Within r²SCAN+rVV10, lone Cs adatom on a suspended h-BN sheet, one layer thick, with one SW defect (where it lands from below) (remark: this method missed its lab check; the atom heals the defect) is found to have a height above the sheet's mid-plane of -3.41 Å.

one V atom on free-standing monolayer 1T-PtSe2 with one Pt vacancy (at its deepest site) was studied in r²SCAN+rVV10 (remark: a much deeper state that heals the lattice may be missing; at its deepest site the atom has taken the place of one Se, which it pushed off; a lower state that displaces an atom of the sheet isn't counted), where its height above the sheet's mid-plane equals 0.53 Å, its Bader charge of V equals 1.40 e, its Hirshfeld moment of V equals 1.48 μB, its net spin moment equals 1 μB and its shortest V-Se distance equals 2.44 Å.

single Pb atom on freestanding 1T-SnS2 monolayer with one S vacancy in the top S layer (where it lands from below) was studied in r²SCAN+rVV10 (remark: this method missed its lab check), where its height above the sheet's mid-plane equals -3.39 Å.

single Ga atom on free-standing monolayer 1H-MoSe2 with one Se of the top layer substituted by O (where it lands from below) was studied in r²SCAN+rVV10 (remark: this method missed its lab check), where its height above the sheet's mid-plane equals -3.57 Å.